| Formula | Space group | System | Theory | Remark | Result |
|---|---|---|---|---|---|
| Cs$_3$B$_6$H$_{12}$Se$_4$Br | P6$_3$mc | vacancy on the Br sublattice (V$_{\mathrm{Br}}$) | r2SCAN with HSE06 band edges | - | unpaired-spin count for q = +1 0.00; unpaired-spin count for q = 0 1 |
| rock-salt niobium(III) nitride | - | Cu as a dilute alloying solute | r2SCAN meta-GGA | it replaces Nb; with a chemical potential of -0.69 eV for the replaced atom | enthalpy of dissolution of the solute from its elemental form 1.50 eV |
| Ba$_2$CaWO$_6$ (barium calcium tungsten oxide) | I4/m | La substituting for Ba (La$_{\mathrm{Ba}}$) | HSE06 hybrid DFT | further charges may be stable | transition level ε(+/0) measured from the VBM 4.00 eV; transition level ε(+/0) measured down from the CBM 0.33 eV |
| PdSeO$_4$ (palladium(II) selenate) | C2/c | vacancy on the O sublattice (V$_{\mathrm{O}}$), site (0.18, 0.08, 0.78), multiplicity 8, Wyckoff letter f | r2SCAN with HSE06 band edges | further charges may be stable | 0–0 transition energy for hole capture starting from charge state -1 2.25 eV; reorganisation energy λ for hole capture by a centre of charge -1 0.50 eV; average phonon energy ⟨ħω⟩ for hole trapping at a defect of charge -1 56 meV; lower-bound Huang-Rhys factor for capture of a hole by the defect with charge -1 8.9; ΔE$_b$ (classical, nonradiative hole capture, q = -1) 1.55 eV; peak emission energy E$_{em}$ for hole capture at charge -1 (if radiative) 1.75 eV |